Formula; Case; Theory; Remark; Result
CCCHCHCCC adsorbed on the Ru(0001) surface; -; rev-vdW-DF2; -; "shortest C-Ru distance (adsorbate C, surface Ru) 1.97 Å; longest C-C bond length in the adsorbate 1.44 Å; largest C-H bond length inside the adsorbate 1.10 Å"
bcc Mo(110) with 8.0 H atoms per nm², deposited at random and annealed; mean of 2 samples, 112 Å² surface cell; PBEsol + Boltzmann transport; the same calculation in r2SCAN missed its lab check; "non-specularity 1 − p of electron scattering (0 if specular) 0.343; Δρ·d per surface, thick-film limit, averaged over current directions 3.51 μΩ cm nm; (ρ_film − ρ_0)·t/2 for a thick film with two identical surfaces, j ∥ [001] 3.30 μΩ cm nm; (ρ_film − ρ_0)·t/2 for a thick film with two identical surfaces, j ∥ [1-10] 3.74 μΩ cm nm"